Relaxed structures from a DFT study of Ti substituting for Al at the coincidence interface of NiAl(110) with Si-terminated 3C-SiC(111)

They can include metastable forms and reference structures, such as a clean host or a free molecule. Learned potentials proposed many of the starting structures, and made any amorphous part.

A slab (Al59C56Ni60Si56Ti, net moment 1.9 μB), relaxed in r2SCAN with the first 48 atoms held:
232
Lattice="0 8.0993 0 -14.3177 0 0 0 0 33.24" pbc="T T F"
Si -14.271 0.016 14.029
Si -2.995 0.574 14.04
Si -0.983 2.911 14
Si -4.018 3.498 13.998
Si -13.252 5.197 14.044
Si -1.98 5.768 14.022
Si -5.034 6.35 14.031
Si -8.126 6.944 14.022
Si -6.059 1.154 14.105
Si -9.154 1.729 14.142
Si -12.248 2.318 14.051
Si -7.07 4.089 14.058
Si -10.185 4.643 14.057
Si -11.228 7.547 14.056
C -2.678 2.324 14.635
C -5.705 2.917 14.592
C -0.622 4.632 14.622
C -3.672 5.217 14.618
C -12.92 6.954 14.571
C -1.64 7.537 14.625
C -4.682 0.003 14.721
C -10.888 1.192 14.744
C -13.958 1.771 14.692
C -8.787 3.513 14.713
C -11.867 4.051 14.686
C -6.752 5.821 14.674
C -9.829 6.373 14.699
C -7.776 0.564 14.789
Al -10.721 2.905 16.445
Ni -0.546 0.825 16.458
Ni -3.714 1.017 16.47
Al -13.605 2.851 16.503
Al -2.242 3.004 16.506
Al -5.167 3.062 16.527
Ni -9.293 4.966 16.465
Al -13.447 6.874 16.506
Al -2.092 6.977 16.52
Al -7.948 3.015 16.563
Ni -12.108 4.766 16.646
Ni -0.666 4.854 16.634
Ni -3.642 5.084 16.633
Ni -6.503 5.178 16.638
Al -10.624 6.894 16.598
Al -7.863 7.052 16.592
Al -5.022 7.127 16.579
Ni -11.882 0.852 16.651
Ni -6.678 0.978 16.685
Ni -9.283 0.918 16.761
Ti -7.821 0.599 4.778
Si -3.044 0.541 6.509
Si -6.099 1.131 6.479
Si -9.187 1.714 6.484
Si -12.234 2.281 6.53
Si -0.994 2.86 6.505
Si -4.078 3.435 6.519
Si -7.147 3.987 6.529
Si -10.187 4.599 6.546
Si -13.253 5.175 6.513
Si -2.015 5.75 6.498
Si -5.103 6.341 6.51
Si -8.156 6.904 6.485
Si -11.191 7.503 6.523
Si -14.281 8.067 6.505
C -10.876 1.142 7.142
C -13.943 1.713 7.104
C -2.698 2.289 7.096
C -5.763 2.867 7.133
C -11.89 4.027 7.124
C -0.641 4.606 7.097
C -3.721 5.187 7.086
C -6.79 5.742 7.103
C -9.847 6.34 7.134
C -12.903 6.924 7.098
C -1.666 7.494 7.095
C -4.736 8.076 7.114
C -7.804 0.551 7.155
C -8.839 3.445 7.154
Si -7.803 0.568 9.013
Si -10.868 1.144 9.033
Si -13.94 1.716 9.01
Si -2.697 2.295 9.004
Si -5.764 2.874 9.029
Si -8.826 3.453 9.046
Si -11.886 4.033 9.03
Si -0.639 4.612 9.001
Si -3.716 5.193 8.999
Si -6.783 5.767 9.009
Si -9.841 6.353 9.031
Si -12.907 6.927 9.011
Si -1.666 7.5 9.001
Si -4.739 8.082 9.01
C -12.571 0.569 9.637
C -1.327 1.146 9.613
C -4.395 1.722 9.633
C -13.592 3.458 9.623
C -2.343 4.042 9.602
C -5.413 4.623 9.626
C -8.478 5.202 9.647
C -11.541 5.78 9.641
C -0.291 6.356 9.616
C -3.366 6.933 9.617
C -6.437 7.511 9.631
C -7.46 2.302 9.666
C -10.524 2.881 9.668
C -9.5 8.098 9.654
Si -9.498 0.007 11.546
Si -12.574 0.574 11.531
Si -1.328 1.154 11.508
Si -4.392 1.729 11.53
Si -13.593 3.47 11.517
Si -2.34 4.053 11.496
Si -5.406 4.629 11.521
Si -8.471 5.201 11.537
Si -11.543 5.781 11.538
Si -0.289 6.362 11.519
Si -3.358 6.941 11.515
Si -6.425 7.522 11.526
Si -7.451 2.307 11.567
Si -10.519 2.886 11.565
C -14.276 0.018 12.131
C -3.023 0.583 12.139
C -0.979 2.897 12.112
C -4.032 3.479 12.107
C -13.238 5.202 12.133
C -1.988 5.793 12.116
C -5.059 6.377 12.137
C -6.089 1.148 12.182
C -9.153 1.737 12.219
C -12.231 2.316 12.161
C -7.105 4.06 12.157
C -10.169 4.633 12.165
C -8.129 6.953 12.15
C -11.192 7.531 12.162
Al -2.144 0.927 18.433
Ni -0.65 6.975 18.45
Al -13.551 0.881 18.5
Al -5.045 0.972 18.539
Ni -0.726 2.915 18.514
Ni -6.507 3.003 18.519
Ni -3.641 2.978 18.471
Al -2.146 4.974 18.546
Ni -12.102 6.942 18.513
Ni -3.562 7.024 18.527
Ni -12.132 2.877 18.554
Ni -9.33 2.937 18.551
Al -13.567 4.924 18.566
Al -10.698 4.936 18.573
Al -7.902 4.994 18.581
Al -5.04 5.016 18.58
Ni -9.274 7.006 18.614
Ni -6.456 7.058 18.616
Al -10.702 0.898 18.682
Al -7.895 0.95 18.702
Ni -3.567 0.915 20.501
Ni -0.716 0.931 20.482
Al -2.158 2.938 20.539
Al -2.126 7.004 20.541
Ni -12.175 0.932 20.61
Ni -6.428 0.908 20.64
Al -13.602 2.935 20.565
Al -10.728 2.945 20.619
Al -5.019 2.947 20.571
Al -7.874 2.955 20.618
Ni -12.163 4.961 20.574
Ni -9.3 4.975 20.591
Ni -6.444 4.981 20.59
Ni -3.571 4.969 20.575
Ni -0.712 4.967 20.567
Al -13.59 6.994 20.553
Al -10.735 6.987 20.623
Al -4.994 7.006 20.599
Ni -9.3 0.917 20.712
Al -7.869 6.995 20.651
Al -2.141 0.919 22.549
Al -13.624 0.919 22.58
Al -4.993 0.918 22.617
Ni -12.184 2.942 22.631
Ni -6.431 2.931 22.639
Ni -3.565 2.947 22.6
Ni -0.72 2.95 22.606
Al -13.599 4.972 22.59
Al -10.74 4.97 22.607
Al -7.868 4.965 22.63
Al -5 4.965 22.596
Al -2.141 4.968 22.586
Ni -12.187 7.008 22.623
Ni -3.56 6.988 22.618
Ni -0.718 6.988 22.593
Al -10.74 0.92 22.664
Al -7.852 0.918 22.682
Ni -9.292 2.931 22.658
Ni -9.295 7.006 22.674
Ni -6.43 6.992 22.666
Ni -12.204 0.919 24.618
Ni -3.545 0.919 24.593
Ni -0.724 0.92 24.589
Al -13.615 2.943 24.631
Al -10.753 2.943 24.636
Al -4.983 2.943 24.62
Al -2.14 2.944 24.62
Ni -12.182 4.961 24.613
Ni -9.314 4.968 24.601
Ni -6.417 4.974 24.603
Ni -3.562 4.971 24.612
Ni -0.716 4.962 24.61
Al -13.614 6.989 24.626
Al -10.761 6.991 24.637
Al -4.978 6.996 24.633
Al -2.132 6.991 24.622
Ni -9.288 0.916 24.701
Ni -6.432 0.917 24.691
Al -7.862 2.933 24.705
Al -7.865 7.004 24.719
Ni -3.548 2.944 26.544
Ni -0.721 2.943 26.547
Ni -9.406 2.974 26.542
Ni -6.32 2.979 26.538
Ni -9.418 6.956 26.546
Ni -6.319 6.959 26.547
Ni -0.715 6.988 26.545
Ni -12.2 2.937 26.552
Ni -12.202 6.991 26.551
Ni -3.539 6.992 26.552
Al -13.621 0.916 26.736
Al -10.77 0.917 26.728
Al -4.964 0.919 26.724
Al -2.132 0.918 26.734
Al -13.607 4.965 26.737
Al -10.76 4.962 26.747
Al -7.868 4.967 26.695
Al -4.979 4.968 26.746
Al -2.136 4.966 26.737

A slab (Al59C56Ni60Si56Ti, net moment 13.5 μB), relaxed in r2SCAN with the first 48 atoms held:
232
Lattice="0 8.0993 0 -14.3177 0 0 0 0 33.24" pbc="T T F"
Si -14.271 0.016 14.029
Si -2.995 0.574 14.04
Si -0.983 2.911 14
Si -4.018 3.498 13.998
Si -13.252 5.197 14.044
Si -1.98 5.768 14.022
Si -5.034 6.35 14.031
Si -8.126 6.944 14.022
Si -6.059 1.154 14.105
Si -9.154 1.729 14.142
Si -12.248 2.318 14.051
Si -7.07 4.089 14.058
Si -10.185 4.643 14.057
Si -11.228 7.547 14.056
C -2.678 2.324 14.635
C -5.705 2.917 14.592
C -0.622 4.632 14.622
C -3.672 5.217 14.618
C -12.92 6.954 14.571
C -1.64 7.537 14.625
C -4.682 0.003 14.721
C -10.888 1.192 14.744
C -13.958 1.771 14.692
C -8.787 3.513 14.713
C -11.867 4.051 14.686
C -6.752 5.821 14.674
C -9.829 6.373 14.699
C -7.776 0.564 14.789
Al -10.721 2.905 16.445
Ni -0.546 0.825 16.458
Ni -3.714 1.017 16.47
Al -13.605 2.851 16.503
Al -2.242 3.004 16.506
Al -5.167 3.062 16.527
Ni -9.293 4.966 16.465
Al -13.447 6.874 16.506
Al -2.092 6.977 16.52
Al -7.948 3.015 16.563
Ni -12.108 4.766 16.646
Ni -0.666 4.854 16.634
Ni -3.642 5.084 16.633
Ni -6.503 5.178 16.638
Al -10.624 6.894 16.598
Al -7.863 7.052 16.592
Al -5.022 7.127 16.579
Ni -11.882 0.852 16.651
Ni -6.678 0.978 16.685
Ni -9.283 0.918 16.761
Si -3.042 0.544 6.5
Si -6.113 1.128 6.512
Si -9.175 1.709 6.521
Si -12.237 2.284 6.515
Si -0.993 2.858 6.503
Si -4.07 3.438 6.506
Si -7.135 4.019 6.519
Si -10.193 4.599 6.524
Si -13.256 5.174 6.51
Si -2.016 5.751 6.498
Si -5.09 6.333 6.503
Si -8.154 6.916 6.517
Si -11.215 7.493 6.516
Si -14.284 8.065 6.504
C -7.809 0.558 7.125
C -10.872 1.135 7.126
C -13.941 1.709 7.106
C -2.697 2.289 7.099
C -5.767 2.87 7.12
C -8.83 3.448 7.134
C -11.891 4.026 7.123
C -0.644 4.603 7.098
C -3.719 5.183 7.098
C -6.787 5.764 7.114
C -9.85 6.344 7.125
C -12.915 6.918 7.112
C -1.67 7.495 7.097
C -4.742 8.076 7.104
Si -7.803 0.566 9.028
Si -10.869 1.142 9.027
Si -13.94 1.716 9.009
Si -2.695 2.296 9.003
Si -5.763 2.875 9.024
Si -8.824 3.454 9.037
Si -11.888 4.032 9.027
Si -0.64 4.611 9.002
Si -3.714 5.191 9.002
Si -6.781 5.771 9.017
Si -9.845 6.351 9.027
Si -12.912 6.924 9.015
Si -1.667 7.501 9.002
Si -4.737 8.082 9.009
C -12.569 0.569 9.634
C -1.327 1.146 9.613
C -4.396 1.723 9.628
C -13.592 3.458 9.622
C -2.342 4.041 9.605
C -5.414 4.623 9.625
C -8.479 5.201 9.642
C -11.542 5.778 9.64
C -0.294 6.355 9.62
C -3.367 6.933 9.616
C -6.436 7.513 9.634
C -9.501 8.096 9.649
C -7.46 2.304 9.66
C -10.522 2.881 9.658
Si -9.499 0.006 11.547
Si -12.573 0.575 11.53
Si -1.327 1.154 11.508
Si -4.392 1.73 11.529
Si -13.593 3.47 11.517
Si -2.339 4.053 11.498
Si -5.406 4.628 11.521
Si -8.472 5.2 11.536
Si -11.544 5.78 11.538
Si -0.29 6.361 11.52
Si -3.358 6.941 11.515
Si -6.425 7.523 11.53
Si -7.451 2.308 11.567
Si -10.519 2.886 11.561
C -14.276 0.018 12.13
C -3.024 0.584 12.137
C -0.978 2.897 12.111
C -4.033 3.478 12.106
C -13.238 5.202 12.132
C -1.99 5.793 12.116
C -5.059 6.376 12.135
C -8.129 6.952 12.147
C -6.089 1.149 12.18
C -9.153 1.736 12.214
C -12.23 2.316 12.158
C -7.105 4.06 12.154
C -10.169 4.632 12.162
C -11.192 7.53 12.16
Al -2.14 0.929 18.432
Al -13.554 0.884 18.499
Al -5.042 0.974 18.535
Ni -9.331 2.942 18.549
Ni -0.727 2.918 18.513
Ni -6.506 3.007 18.518
Ni -3.636 2.978 18.473
Al -2.144 4.977 18.546
Ni -12.104 6.946 18.514
Ni -3.558 7.027 18.528
Ni -0.651 6.976 18.451
Ni -12.136 2.879 18.555
Al -13.569 4.927 18.566
Al -10.701 4.94 18.572
Al -7.904 4.996 18.583
Al -5.036 5.019 18.58
Ni -9.276 7.009 18.623
Ni -6.457 7.058 18.622
Al -10.706 0.901 18.678
Al -7.895 0.954 18.7
Ni -3.562 0.921 20.499
Ni -0.715 0.94 20.485
Al -2.154 2.944 20.54
Al -2.12 7.01 20.542
Ni -12.182 0.941 20.607
Ni -6.42 0.913 20.623
Al -13.606 2.943 20.565
Al -10.734 2.953 20.616
Al -7.874 2.962 20.617
Al -5.014 2.954 20.567
Ni -12.169 4.966 20.578
Ni -9.308 4.98 20.59
Ni -6.436 4.987 20.588
Ni -3.566 4.974 20.58
Ni -0.712 4.971 20.57
Al -13.595 7 20.554
Al -10.746 6.991 20.622
Al -4.984 7.009 20.596
Ni -9.309 0.922 20.697
Al -7.869 7 20.664
Al -13.628 0.927 22.586
Al -10.762 0.929 22.649
Al -4.973 0.926 22.602
Al -2.136 0.927 22.555
Ni -9.31 2.944 22.642
Ni -6.414 2.946 22.62
Ni -12.192 2.955 22.635
Ni -3.556 2.96 22.603
Ni -0.719 2.959 22.606
Al -13.605 4.983 22.596
Al -10.743 4.983 22.621
Al -7.869 4.975 22.629
Al -4.996 4.976 22.611
Al -2.136 4.979 22.593
Ni -12.198 7.014 22.623
Ni -3.548 6.995 22.616
Ni -0.717 6.998 22.599
Al -7.85 0.931 22.657
Ni -9.319 7.017 22.681
Ni -6.407 6.999 22.673
Ni -12.212 0.937 24.633
Ni -6.393 0.93 24.647
Ni -3.539 0.936 24.605
Ni -0.723 0.932 24.599
Al -13.621 2.954 24.641
Al -4.974 2.957 24.635
Al -2.134 2.954 24.63
Ni -12.198 4.967 24.622
Ni -9.324 4.976 24.636
Ni -6.407 4.983 24.637
Ni -3.544 4.977 24.622
Ni -0.716 4.971 24.617
Al -13.613 7.001 24.638
Al -2.132 7.004 24.635
Ni -9.324 0.93 24.655
Al -10.763 2.955 24.653
Al -7.86 2.956 24.654
Al -10.773 7.001 24.669
Ti -7.865 7.004 24.736
Al -4.963 7.005 24.664
Ni -12.201 2.95 26.566
Ni -9.327 2.951 26.553
Ni -6.397 2.956 26.55
Ni -3.548 2.957 26.557
Ni -0.721 2.954 26.563
Ni -12.2 7.003 26.573
Ni -9.329 7.007 26.61
Ni -6.402 7.007 26.613
Ni -3.541 7.003 26.572
Ni -0.715 7.001 26.555
Al -2.131 0.927 26.749
Al -13.612 4.98 26.75
Al -10.758 4.977 26.75
Al -2.131 4.981 26.749
Al -13.623 0.926 26.753
Al -10.763 0.931 26.755
Al -4.97 0.932 26.753
Al -7.861 0.969 26.755
Al -7.868 4.941 26.752
Al -4.981 4.979 26.752

A slab (Al59C56Ni60Si56Ti, net moment 13.5 μB), relaxed in r2SCAN with the first 48 atoms held:
232
Lattice="0 8.0993 0 -14.3177 0 0 0 0 33.24" pbc="T T F"
Si -14.271 0.016 14.029
Si -2.995 0.574 14.04
Si -0.983 2.911 14
Si -4.018 3.498 13.998
Si -13.252 5.197 14.044
Si -1.98 5.768 14.022
Si -5.034 6.35 14.031
Si -8.126 6.944 14.022
Si -6.059 1.154 14.105
Si -9.154 1.729 14.142
Si -12.248 2.318 14.051
Si -7.07 4.089 14.058
Si -10.185 4.643 14.057
Si -11.228 7.547 14.056
C -2.678 2.324 14.635
C -5.705 2.917 14.592
C -0.622 4.632 14.622
C -3.672 5.217 14.618
C -12.92 6.954 14.571
C -1.64 7.537 14.625
C -4.682 0.003 14.721
C -10.888 1.192 14.744
C -13.958 1.771 14.692
C -8.787 3.513 14.713
C -11.867 4.051 14.686
C -6.752 5.821 14.674
C -9.829 6.373 14.699
C -7.776 0.564 14.789
Al -10.721 2.905 16.445
Ni -0.546 0.825 16.458
Ni -3.714 1.017 16.47
Al -13.605 2.851 16.503
Al -2.242 3.004 16.506
Al -5.167 3.062 16.527
Ni -9.293 4.966 16.465
Al -13.447 6.874 16.506
Al -2.092 6.977 16.52
Al -7.948 3.015 16.563
Ni -12.108 4.766 16.646
Ni -0.666 4.854 16.634
Ni -3.642 5.084 16.633
Ni -6.503 5.178 16.638
Al -10.624 6.894 16.598
Al -7.863 7.052 16.592
Al -5.022 7.127 16.579
Ni -11.882 0.852 16.651
Ni -6.678 0.978 16.685
Ni -9.283 0.918 16.761
Si -3.042 0.544 6.5
Si -6.113 1.128 6.512
Si -9.175 1.709 6.521
Si -12.237 2.284 6.515
Si -0.993 2.858 6.503
Si -4.07 3.438 6.506
Si -7.135 4.019 6.519
Si -10.193 4.599 6.524
Si -13.256 5.174 6.511
Si -2.016 5.751 6.498
Si -5.09 6.333 6.503
Si -8.154 6.916 6.517
Si -11.215 7.493 6.516
Si -14.284 8.065 6.504
C -7.809 0.559 7.125
C -10.872 1.136 7.126
C -13.941 1.709 7.106
C -2.697 2.289 7.099
C -5.767 2.87 7.12
C -8.83 3.448 7.134
C -11.891 4.026 7.123
C -0.644 4.603 7.098
C -3.719 5.183 7.098
C -6.787 5.764 7.114
C -9.85 6.344 7.125
C -12.915 6.918 7.112
C -1.67 7.495 7.097
C -4.742 8.076 7.104
Si -7.803 0.566 9.028
Si -10.869 1.142 9.028
Si -13.94 1.716 9.009
Si -2.695 2.296 9.003
Si -5.763 2.875 9.024
Si -8.824 3.454 9.037
Si -11.888 4.032 9.027
Si -0.64 4.611 9.002
Si -3.714 5.191 9.002
Si -6.781 5.772 9.017
Si -9.845 6.351 9.027
Si -12.912 6.924 9.015
Si -1.667 7.501 9.002
Si -4.737 8.082 9.009
C -12.569 0.569 9.634
C -1.327 1.146 9.613
C -4.396 1.723 9.628
C -13.592 3.458 9.622
C -2.342 4.041 9.605
C -5.414 4.623 9.625
C -8.479 5.201 9.642
C -11.542 5.778 9.64
C -0.294 6.355 9.62
C -3.367 6.933 9.616
C -6.436 7.513 9.634
C -9.501 8.096 9.649
C -7.46 2.304 9.66
C -10.522 2.881 9.659
Si -9.499 0.006 11.547
Si -12.573 0.575 11.53
Si -1.327 1.154 11.508
Si -4.392 1.73 11.529
Si -13.593 3.47 11.517
Si -2.339 4.053 11.498
Si -5.405 4.628 11.521
Si -8.472 5.2 11.536
Si -11.544 5.78 11.538
Si -0.29 6.361 11.52
Si -3.358 6.941 11.515
Si -6.425 7.523 11.53
Si -7.451 2.308 11.567
Si -10.519 2.886 11.561
C -14.276 0.018 12.13
C -3.024 0.584 12.137
C -0.978 2.897 12.111
C -4.033 3.478 12.106
C -13.238 5.202 12.132
C -1.99 5.793 12.116
C -5.059 6.376 12.135
C -8.129 6.953 12.147
C -6.089 1.149 12.18
C -9.153 1.736 12.214
C -12.23 2.316 12.158
C -7.105 4.06 12.154
C -10.169 4.632 12.162
C -11.192 7.531 12.16
Al -2.141 0.926 18.433
Ni -0.651 6.973 18.449
Al -13.555 0.881 18.5
Al -5.043 0.971 18.538
Ni -0.726 2.915 18.513
Ni -6.505 3.007 18.52
Ni -3.638 2.975 18.472
Al -2.143 4.973 18.547
Ni -12.104 6.944 18.515
Ni -3.559 7.023 18.529
Ni -12.135 2.877 18.555
Ni -9.331 2.939 18.553
Al -13.57 4.923 18.568
Al -10.703 4.936 18.571
Al -7.904 4.995 18.577
Al -5.035 5.016 18.578
Ni -9.277 7.005 18.616
Ni -6.455 7.055 18.617
Al -10.704 0.898 18.681
Al -7.894 0.95 18.702
Ni -3.561 0.913 20.498
Ni -0.716 0.93 20.489
Al -2.154 2.937 20.543
Al -2.123 7.001 20.545
Ni -12.183 0.93 20.605
Ni -6.427 0.903 20.638
Al -13.606 2.935 20.568
Al -10.736 2.942 20.616
Al -5.014 2.943 20.568
Al -7.873 2.956 20.615
Ni -12.168 4.96 20.58
Ni -9.306 4.973 20.58
Ni -6.439 4.979 20.578
Ni -3.567 4.967 20.581
Ni -0.712 4.965 20.571
Al -13.594 6.993 20.556
Al -10.742 6.986 20.622
Al -7.869 6.99 20.649
Al -4.987 7.004 20.596
Ni -9.301 0.916 20.71
Al -13.625 0.917 22.587
Al -4.98 0.917 22.605
Al -2.14 0.916 22.557
Ni -12.187 2.943 22.638
Ni -9.303 2.933 22.645
Ni -6.421 2.935 22.624
Ni -3.562 2.947 22.604
Ni -0.719 2.95 22.612
Al -13.603 4.97 22.599
Al -10.741 4.968 22.607
Al -7.869 4.963 22.62
Al -4.999 4.962 22.597
Al -2.139 4.966 22.595
Ni -12.189 7.002 22.629
Ni -3.558 6.982 22.624
Ni -0.718 6.983 22.599
Al -10.755 0.919 22.651
Al -7.849 0.917 22.672
Ni -9.307 7.001 22.661
Ni -6.417 6.985 22.652
Ni -12.195 0.916 24.631
Ni -3.554 0.916 24.605
Ni -0.724 0.917 24.596
Al -13.615 2.938 24.641
Al -10.746 2.93 24.646
Al -4.991 2.93 24.628
Al -2.141 2.939 24.629
Ni -12.175 4.958 24.629
Ni -9.33 4.965 24.606
Ni -6.401 4.97 24.607
Ni -3.569 4.969 24.63
Ni -0.716 4.959 24.619
Al -13.615 6.988 24.635
Al -10.753 6.998 24.646
Al -4.986 7.002 24.643
Al -2.132 6.99 24.633
Ni -9.272 0.912 24.705
Ni -6.448 0.912 24.703
Al -7.861 2.96 24.659
Al -7.864 6.969 24.67
Ni -3.558 2.95 26.547
Ni -12.19 2.942 26.556
Ni -9.327 2.939 26.556
Ni -6.398 2.942 26.552
Ni -0.721 2.94 26.556
Ni -12.193 6.98 26.554
Ni -9.334 6.988 26.558
Ni -6.399 6.99 26.562
Ni -3.549 6.981 26.556
Ni -0.714 6.986 26.555
Al -13.62 0.913 26.738
Al -2.133 0.915 26.733
Al -13.61 4.961 26.747
Al -7.868 4.963 26.737
Al -2.133 4.964 26.747
Al -10.766 0.912 26.762
Ti -7.863 0.916 26.809
Al -4.967 0.917 26.762
Al -10.747 4.962 26.751
Al -4.992 4.965 26.752

A slab (Al59C56Ni60Si56Ti, net moment 9.7 μB), relaxed in r2SCAN with the first 48 atoms held:
232
Lattice="0 8.0993 0 -14.3177 0 0 0 0 33.24" pbc="T T F"
Si -14.271 0.016 14.029
Si -2.995 0.574 14.04
Si -0.983 2.911 14
Si -4.018 3.498 13.998
Si -13.252 5.197 14.044
Si -1.98 5.768 14.022
Si -5.034 6.35 14.031
Si -8.126 6.944 14.022
Si -6.059 1.154 14.105
Si -9.154 1.729 14.142
Si -12.248 2.318 14.051
Si -7.07 4.089 14.058
Si -10.185 4.643 14.057
Si -11.228 7.547 14.056
C -2.678 2.324 14.635
C -5.705 2.917 14.592
C -0.622 4.632 14.622
C -3.672 5.217 14.618
C -12.92 6.954 14.571
C -1.64 7.537 14.625
C -4.682 0.003 14.721
C -10.888 1.192 14.744
C -13.958 1.771 14.692
C -8.787 3.513 14.713
C -11.867 4.051 14.686
C -6.752 5.821 14.674
C -9.829 6.373 14.699
C -7.776 0.564 14.789
Al -10.721 2.905 16.445
Ni -0.546 0.825 16.458
Ni -3.714 1.017 16.47
Al -13.605 2.851 16.503
Al -2.242 3.004 16.506
Al -5.167 3.062 16.527
Ni -9.293 4.966 16.465
Al -13.447 6.874 16.506
Al -2.092 6.977 16.52
Al -7.948 3.015 16.563
Ni -12.108 4.766 16.646
Ni -0.666 4.854 16.634
Ni -3.642 5.084 16.633
Ni -6.503 5.178 16.638
Al -10.624 6.894 16.598
Al -7.863 7.052 16.592
Al -5.022 7.127 16.579
Ni -11.882 0.852 16.651
Ni -6.678 0.978 16.685
Ni -9.283 0.918 16.761
Ti -7.817 0.602 4.768
Si -3.044 0.54 6.509
Si -6.102 1.127 6.478
Si -9.183 1.713 6.485
Si -12.237 2.281 6.528
Si -0.994 2.858 6.508
Si -4.076 3.437 6.515
Si -7.14 3.99 6.521
Si -10.191 4.599 6.539
Si -13.254 5.175 6.513
Si -2.016 5.752 6.501
Si -5.102 6.341 6.507
Si -8.156 6.906 6.485
Si -11.199 7.503 6.521
Si -14.282 8.066 6.507
C -10.876 1.142 7.138
C -13.943 1.71 7.108
C -2.698 2.289 7.099
C -5.761 2.864 7.13
C -8.837 3.447 7.146
C -11.893 4.025 7.124
C -0.644 4.604 7.097
C -3.723 5.187 7.088
C -6.791 5.745 7.104
C -9.851 6.341 7.129
C -12.908 6.922 7.104
C -1.667 7.494 7.097
C -4.736 8.075 7.114
C -7.806 0.551 7.159
Si -7.802 0.568 9.013
Si -10.867 1.144 9.031
Si -13.94 1.715 9.013
Si -2.698 2.295 9.006
Si -5.764 2.873 9.027
Si -8.825 3.453 9.041
Si -11.887 4.032 9.031
Si -0.64 4.612 9.003
Si -3.717 5.193 9.001
Si -6.783 5.769 9.009
Si -9.842 6.354 9.028
Si -12.908 6.926 9.014
Si -1.667 7.5 9.004
Si -4.738 8.082 9.01
C -12.57 0.569 9.637
C -1.327 1.146 9.614
C -4.395 1.722 9.632
C -13.592 3.458 9.623
C -2.343 4.042 9.603
C -5.414 4.623 9.625
C -8.479 5.202 9.644
C -11.541 5.779 9.64
C -0.292 6.355 9.618
C -3.366 6.933 9.618
C -6.437 7.512 9.632
C -7.46 2.304 9.665
C -10.524 2.881 9.664
C -9.5 8.098 9.652
Si -9.498 0.007 11.545
Si -12.573 0.574 11.531
Si -1.328 1.153 11.509
Si -4.393 1.729 11.53
Si -13.593 3.47 11.518
Si -2.34 4.053 11.497
Si -5.406 4.629 11.52
Si -8.471 5.202 11.536
Si -11.543 5.781 11.538
Si -0.289 6.361 11.52
Si -3.358 6.94 11.516
Si -6.425 7.522 11.526
Si -7.451 2.308 11.566
Si -10.518 2.886 11.563
C -14.276 0.018 12.131
C -3.024 0.583 12.139
C -0.979 2.897 12.112
C -4.033 3.479 12.107
C -13.238 5.202 12.133
C -1.988 5.793 12.117
C -5.059 6.376 12.137
C -8.129 6.953 12.149
C -6.09 1.148 12.181
C -9.153 1.736 12.217
C -12.231 2.316 12.16
C -7.105 4.061 12.156
C -10.169 4.632 12.164
C -11.192 7.531 12.162
Al -2.144 0.927 18.433
Ni -0.65 6.975 18.45
Al -13.551 0.881 18.5
Al -5.045 0.972 18.539
Ni -0.726 2.915 18.513
Ni -6.507 3.003 18.519
Ni -3.641 2.978 18.471
Al -2.146 4.974 18.546
Ni -12.102 6.942 18.512
Ni -3.562 7.024 18.527
Ni -12.131 2.877 18.554
Ni -9.33 2.937 18.551
Al -13.567 4.924 18.566
Al -10.697 4.936 18.573
Al -7.902 4.994 18.581
Al -5.04 5.016 18.58
Ni -9.274 7.006 18.614
Ni -6.456 7.058 18.616
Al -10.702 0.898 18.682
Al -7.895 0.95 18.702
Ni -3.566 0.915 20.501
Ni -0.716 0.931 20.482
Al -2.158 2.938 20.539
Al -2.126 7.004 20.541
Ni -12.175 0.932 20.61
Ni -6.428 0.908 20.64
Al -13.602 2.936 20.565
Al -10.728 2.945 20.619
Al -5.019 2.947 20.57
Al -7.874 2.955 20.618
Ni -12.163 4.961 20.574
Ni -9.3 4.975 20.591
Ni -6.444 4.981 20.59
Ni -3.571 4.969 20.575
Ni -0.712 4.967 20.567
Al -13.59 6.994 20.553
Al -10.735 6.987 20.623
Al -4.994 7.006 20.599
Ni -9.3 0.917 20.712
Al -7.869 6.995 20.651
Al -2.141 0.919 22.549
Al -13.624 0.919 22.58
Al -4.993 0.918 22.617
Ni -12.184 2.942 22.631
Ni -6.431 2.931 22.639
Ni -3.565 2.947 22.6
Ni -0.72 2.95 22.606
Al -13.599 4.972 22.59
Al -10.74 4.97 22.607
Al -7.868 4.965 22.63
Al -5 4.965 22.597
Al -2.141 4.969 22.586
Ni -12.187 7.008 22.623
Ni -3.56 6.988 22.618
Ni -0.718 6.988 22.593
Al -10.74 0.92 22.664
Al -7.852 0.918 22.682
Ni -9.292 2.931 22.658
Ni -9.295 7.006 22.674
Ni -6.43 6.992 22.666
Ni -12.204 0.919 24.618
Ni -3.545 0.919 24.593
Ni -0.724 0.92 24.589
Al -13.615 2.943 24.631
Al -10.753 2.943 24.637
Al -4.983 2.943 24.621
Al -2.14 2.944 24.621
Ni -12.182 4.961 24.613
Ni -9.314 4.968 24.601
Ni -6.417 4.974 24.603
Ni -3.562 4.971 24.612
Ni -0.716 4.962 24.61
Al -13.614 6.99 24.626
Al -10.76 6.991 24.637
Al -4.978 6.996 24.634
Al -2.132 6.991 24.622
Ni -9.288 0.916 24.701
Ni -6.432 0.917 24.691
Al -7.862 2.933 24.705
Al -7.865 7.004 24.719
Ni -3.548 2.944 26.545
Ni -0.721 2.943 26.547
Ni -9.406 2.974 26.542
Ni -6.32 2.979 26.538
Ni -9.418 6.955 26.546
Ni -6.319 6.959 26.547
Ni -0.715 6.988 26.545
Ni -12.199 2.937 26.553
Ni -12.202 6.991 26.552
Ni -3.539 6.992 26.552
Al -13.621 0.916 26.736
Al -10.77 0.917 26.728
Al -4.964 0.919 26.724
Al -2.132 0.918 26.734
Al -13.607 4.965 26.737
Al -10.76 4.962 26.747
Al -7.868 4.967 26.695
Al -4.979 4.968 26.746
Al -2.136 4.966 26.737
